Task: estimate the r2SCAN result for the (001) surface of BeZnAl2As2Te2 (P-421m).
Answer: ionization potential 5.64 eV

Q: What does PBEsol give for the (01-15) facet of rhombohedral SrScHf2N4 (R-3m)?
A: The surface energy is 1.58 J/m².

Q: What does r2SCAN+rVV10 give for Ti6CoSi2 (P-62m) (face: (0 0 1))?
A: The share of the equilibrium shape on {0001} is 5 %.

Task: estimate the r2SCAN+rVV10 result for the (013) facet of orthorhombic Y2CdSe4 (Imma).
Answer: surface energy 0.63 J/m²